Calculated properties

aluminum (Fm-3m), atomic O_ads on the (111) face, unreconstructed, with the B step (close-packed, with a triangular microfacet), on the vicinal (332) surface with terraces 13.1 Å wide, one O per 8.5 Å of step, with O at the step, in an fcc hollow, bonded to 2 Al of the step's edge and 1 Al of the terrace
functional: DFT (PBEsol)
height above the unrelaxed step edge: 0.76 Å
offset from the unrelaxed step edge towards the lower terrace: -0.84 Å
shortest O-Al distance: 1.85 Å

IGZO (P2/m), cobalt-for-gallium substitution, Ga and Zn ordered in rows, charge -1, spin 3/2, about Cs symmetry, nucleus: O with 1 Ga at 1.85 Å, 2 Zn at 1.96 Å and 1 Co at 2.26 Å, 2.26 Å from the atom with the most spin
functional: HSE06 hybrid DFT
net p spin on the atom (in its PAW sphere): 0.025 electrons

molybdenum (Im-3m), ordered alloy with Nb substituting for 1 of 16 Mo atoms, neutral Mo15Nb cell of symmetry Pm-3m
functional: RPBE
mean lattice constant a (of the host's cell): 3.185 Å

aqueous [VO(HPO4)(H2O)4], distorted octahedral, doublet, ligand bound by 1 phosphoryl O, protonated at phosphoryl O; ligand, in any protonation state: phosphate
functional: ωB97M-V/SMD//B3LYP-D4 with no outer waters
HOMO energy: -9.696 eV
LUMO energy (may be a diffuse state): 0.291 eV
continuum solvation energy: -269.3 kJ/mol
dipole moment: 21.01 D

Ge–Si bond oxidation in GeH(SiH3)2-SiH3 (SiGe model cluster) by aqueous ClO⁻, 3 further explicit waters, etchant at 1 mol/L, multistep oxidation
functional: PBE0-D3(BJ)/SMD//B3LYP-D4
remark: this method missed its lab check
Gibbs energy of the reactant complex relative to the separated reactants (25 °C): 41.3 kJ/mol
Gibbs energy of the first transition state relative to the separated reactants (Si-O forms, 25 °C): 43.9 kJ/mol
Gibbs energy of the intermediate relative to the separated reactants (with the bond whole, 25 °C): 40.1 kJ/mol
Gibbs energy of the second transition state relative to the separated reactants (Ge-O forms, Ge-Si breaks and O-Cl breaks, 25 °C): 46.2 kJ/mol
Gibbs energy of the product complex relative to the separated reactants (25 °C): -347.5 kJ/mol

elementary step RhH(CO)4* → RhH(CO)3* + CO* on Rh(111) at an H precoverage of 9.9 nm⁻², 1.01 nm² cell
functional: r2SCAN+rVV10//rev-vdW-DF2
remark: the same calculation in rev-vdW-DF2 missed its lab check on clean surfaces' barriers; an adsorbed state may be short-lived; it may split as it lands; the slab's lower magnetic state isn't used
activation barrier from the adsorbed reactant: 0.00 eV

reaction Br2 + Cd(OH)(SH)(H2O)2 → SHBr + CdBr(OH)(H2O)2 in aqueous solution, undissociated molecules at 1 mol/L in pure water, no explicit solvent
functional: DLPNO-CCSD(T)/CBS//B3LYP-D4 plus ωB97M-V/SMD solvation
remark: checked against only a few measurements
Gibbs energy of reaction at 25 °C: -91.4 kJ/mol

4H-silicon carbide, defect pair of a magnesium-for-silicon substitution and a boron-for-silicon substitution, 4H polytype, charge +1, spin 1, on the quasi-cubic site of Si and the quasi-cubic site of Si, about C1 symmetry, nucleus: Si with 4 C at 1.87 to 1.90 Å, 1.87 Å from the atom with the most spin
functional: PBEsol on HSE06 geometries
remark: the isotropic part lacks core polarization
isotropic ²⁹Si hyperfine coupling a: 6.66 MHz
axial ²⁹Si hyperfine coupling b (A∥ = a + 2b): -0.59 MHz

fluorine-modified germanium (100) (starting surface: clean, p(2×2) asymmetric dimers, amount added: 3.1 atoms/nm²), recoil ejection of F from the surface, kick along the outward normal to the F atom, which has 1 F-Ge bond to the surface and is outermost, 1.28 nm² cell at 0 K
functional: PBEsol on r2SCAN geometries
remark: the same calculation in r2SCAN missed its lab check on differences between elements' cohesive energies
frozen-atom removal energy (to take neutral F far away with every atom frozen): 5.10 eV

Ni(CO)4(ads) on Ni2Al3(10-11) with Al termination
functional: rev-vdW-DF2
shortest bond from adsorbate Ni to surface Al: 2.42 Å
shortest bond from adsorbate C to surface Al: 1.96 Å
shortest bond from adsorbate O to surface Al: 1.88 Å
longest Ni-C bond length within the adsorbate: 1.96 Å
longest C-O bond length within the adsorbate: 1.47 Å

Be-doped orthorhombic Pbcn HfO2 with 3.12% of cation sites doped and charge-compensating O vacancies on 1.56% of O sites, clamped to the polar phase's (111) plane at +2% biaxial strain, in its own lowest orientation, one quasi-random Hf31BeO63 cell
functional: HSE06 on r2SCAN+rVV10 geometries
remark: not checked against measurements
calculated band gap (counting any defect levels): 5.9 eV

perovskite cell of 8 SrTiO3 units with co-substitution of 4 Sr by Nd and 4 Ti by Al, one quasi-random cell, stress-free, space group Cc
functional: r2SCAN+rVV10
remark: not checked against measurements; 4f levels left out
calculated band gap: 2.9 eV

first reaction intermediate formed when H3PO4 breaks the Si-N bond of SiF3-NHBH2 (a model cluster for SiBN) in water, 3 further explicit waters, etchant at 1 mol/L, associative path; at this point: adduct
functional: B3LYP-D4/C-PCM
Si-N distance (bond to the leaving group): 1.738 Å
Si-O distance (new bond): 1.828 Å
angle between the new bond and the bond to the leaving group: 88 degrees

gaseous WO2I, name: iododioxotungsten
functional: binary-encounter-Bethe (BEB) theory on G0W0 levels//ωB97X-D3(BJ)
remark: not checked against measurements
electron-impact ionization rate coefficient (Maxwellian electrons, kT = 2 eV): 3.2e-16 m³/s
electron-impact ionization rate coefficient (Maxwellian electrons, kT = 3 eV): 2.8e-15 m³/s
electron-impact ionization rate coefficient (Maxwellian electrons, kT = 5 eV): 1.8e-14 m³/s
electron-impact ionization rate coefficient (Maxwellian electrons, kT = 10 eV): 9.1e-14 m³/s

antipolar o-Hf0.25Zr0.75O2 (Pbca) with 3.12% Mg cation substitution compensated by 1.56% vacancies on the O sublattice, stress-free, one quasi-random Zr24Hf7MgO63 cell
functional: r2SCAN+rVV10
mean Bader charge of Mg: 1.77 e
mean Bader charge of Zr: 2.69 e
mean Bader charge of Hf: 2.73 e
mean Bader charge of O: -1.35 e

Pb2ZrTiO6 (R3m), Cr on Pb's site, on the 3a site with 9 O neighbours at a mean 2.77 Å
functional: r2SCAN meta-GGA
distance from the Cr atom to its nearest neighbour, O (charge +4): 1.55 Å
displacement of the Cr atom from the lattice site (charge +4): 1.11 Å
distance from the Cr atom to its nearest neighbour, O (charge +3): 1.55 Å
displacement of the Cr atom from the lattice site (charge +3): 1.05 Å
distance from the Cr atom to its nearest neighbour, O (charge +1): 1.86 Å
displacement of the Cr atom from the lattice site (charge +1): 0.89 Å